First-principles data

a-SiO2 with an OH site density of 4.1 sites/nm², reaction [C2H3O2]* + MoOF4 → F* + [C2H3O2]MoOF3 at a full inhibitor layer of acetic acid (bound by AcOH + OH* → C2H3O2* + H2O; 3.4 per nm²), surface cell area 1.45 nm², p = 10 Pa; transition-state theory on HSE06-D3(BJ)//r²SCAN+rVV10 (remark: not checked against measurements; from a constrained structure, not a true saddle; one patch of a glass that a learned potential made; the slab has a lower form; with estimated vibrations); Arrhenius parameter Ea for the rate constant from the adsorbed state at 400 °C: 0.79 eV; log10 of the forward rate constant from the adsorbed state (s⁻¹) at 400 °C: 7.3; log kb (base 10, backward reaction, s⁻¹) at 400 °C: 6.8; log10 of the reactive uptake coefficient at 400 °C: -3.2